First-principles data

Within PBEsol+DMFT, CoMgPd6 (#123) is found to have a largest persistent d-electron local moment in the paramagnet of 1.850 μ_B and a largest instantaneous d-shell magnetic moment of 1.964 μ_B.
Within HSE, SeSiY2 (110) (#141) (8.1-Å-thick slab) (remark: doubtful) is found to have a N(E) within ~0.2 eV of E_F of 0.177 states/eV per atom.